crystal & symmetry & case & functional & remark & result \\
\hline
CeMgNi$_4$ & F$\bar{4}$3m, no. 216 & - & r2SCAN meta-GGA & may be too low, without LO-TO splitting & highest phonon frequency 308 cm-1 \\
MgAs4 & P41212 & electrons & r²SCAN + SOC & The undoped crystal's own electrons and holes change the coefficient by 10 μV/K or more up to 10¹⁸ per cm³ at 900 K, and the second set's often at heavier doping and lower temperature too. Those values hang on the gap, and on giving electrons and holes the same relaxation time. r2SCAN usually makes a gap too narrow. HSE06 gives these bands a gap of 1.45 eV & Seebeck coefficient at 600 K (doping 1e+18 per cm³) -664 μV/K; Seebeck coefficient at 600 K (doping 1e+19 per cm³) -466 μV/K; Seebeck coefficient at 600 K (doping 1e+20 per cm³) -270 μV/K; Seebeck coefficient at 600 K (doping 1e+21 per cm³) -103 μV/K \\